Computed values

DFT-LDA run on PbMn4Ca2Ge3 (Amm2, orthorhombic) (remark: doubtful: it includes the strain energy of another functional's geometry) finished: formation energy = -0.2 eV/atom